First-principles data

| formula | method | remark | result |
|---|---|---|---|
| amorphous Ti–Hf–O (20.3 at.% Ti, 13 at.% Hf and 66.7 at.% O) | r2SCAN | a learned potential made the glass | static dielectric constant ε_0 26.0 |
| amorphous Si–B–Al–La–O–N (28.1 at.% Si, 4.3 at.% B, 3.9 at.% Al, 2.7 at.% La, 37.8 at.% O and 23.2 at.% N) | r2SCAN with HSE06's shift | a learned potential made the glass | real part of the refractive index at 633 nm 1.747 |
| amorphous Al–Si–B–Sr–O (15.8 at.% Al, 11.6 at.% Si, 6.6 at.% B, 4.6 at.% Sr and 61.4 at.% O) | r2SCAN with HSE06's shift | a learned potential made the glass | theoretical optical gap E_opt from Tauc extrapolation 6.41 eV; real part of the refractive index at 633 nm 1.567 |
| amorphous Si–Ta–Sc–O–N (20.5 at.% Si, 11 at.% Ta, 3.9 at.% Sc, 45.2 at.% O and 19.4 at.% N) | a learned potential | - | dens. 4.482 g/cm^3; atomic density 72.32 atoms/nm³; average cation CN 4.519 |
| amorphous GeAsPTe (atomic ratio Ge:As:P:Te = 20:21:15:44) | r2SCAN+rVV10 | a learned potential made the glass | dens. 5.057 g/cm^3; modulus of elasticity in tension 25.1 GPa; average number of nearest neighbors per atom 2.81; average bond length 2.564 Å; energy of formation from the elements 0.102 eV per atom |
| amorphous Si–B–O (31.9 at.% Si, 1.7 at.% B and 66.4 at.% O) | r2SCAN+rVV10 | a learned potential made the glass | dens. 2.239 g/cm^3; modulus of elasticity in tension 64.5 GPa; mean coordination of the cations 3.95; average bond length 1.611 Å; energy of formation from the elements -2.95 eV per atom |
| amorphous SiB1.286C2.476 (2.628 g/cc) | r2SCAN with HSE06's shift | a learned potential made the glass; this method failed a lab check: refractive index | real part of the refractive index at 633 nm 2.905 |
| amorphous Al–Hf–Mg–O (15.2 at.% Al, 14.4 at.% Hf, 9.4 at.% Mg and 61 at.% O) | r2SCAN+rVV10 | a learned potential made the glass | dens. 6.114 g/cm^3; modulus of elasticity in tension 159 GPa; mean coordination of the cations 5.41; average bond length 1.998 Å; energy of formation from the elements -3.37 eV per atom |
| amorphous Sb54Ge7Te25Se14 | r2SCAN with HSE06's shift | a learned potential made the glass; this method failed a lab check: Tauc gap, between like materials | theoretical optical gap E_opt from Tauc extrapolation 0.435 eV |
| amorphous Zr–Ba–Hf–O (19.5 at.% Zr, 12.4 at.% Ba, 5.6 at.% Hf and 62.5 at.% O) | r2SCAN+rVV10 | a learned potential made the glass | dens. 5.852 g/cm^3; modulus of elasticity in tension 87.5 GPa; mean coordination of the cations 6.46; average bond length 2.366 Å; energy of formation from the elements -3.55 eV per atom |
| amorphous Si71Ge21Al8 oxide | r2SCAN | a learned potential made the glass | static dielectric constant ε_0 4.18 |
| amorphous Ta87La13 oxide | r2SCAN+rVV10 | a learned potential made the glass | dens. 7.312 g/cm^3; modulus of elasticity in tension 86.3 GPa; mean coordination of the cations 5.84; average bond length 2.058 Å; energy of formation from the elements -3.13 eV per atom |
| amorphous Ge17S55Te28 | r2SCAN | a learned potential made the glass | static dielectric constant ε_0 10.6 |
| amorphous Si94P6 oxide | r2SCAN+rVV10 | a learned potential made the glass | dens. 2.245 g/cm^3; modulus of elasticity in tension 64.3 GPa; mean coordination of the cations 3.99; average bond length 1.618 Å; energy of formation from the elements -2.91 eV per atom |
| amorphous Sn–Si–Zn–O (21.7 at.% Sn, 9.3 at.% Si, 3.4 at.% Zn and 65.5 at.% O) | r2SCAN+rVV10 | a learned potential made the glass | dens. 5.238 g/cm^3; modulus of elasticity in tension 96.7 GPa; mean coordination of the cations 5.12; average bond length 1.964 Å; energy of formation from the elements -2.02 eV per atom |
| amorphous Ga–In–Zn–Sn–O (20.2 at.% Ga, 8.1 at.% In, 7.3 at.% Zn, 4.9 at.% Sn and 59.5 at.% O) | r2SCAN+rVV10 | a learned potential made the glass | dens. 5.842 g/cm^3; modulus of elasticity in tension 114 GPa; mean coordination of the cations 4.85; average bond length 1.991 Å; energy of formation from the elements -1.86 eV per atom |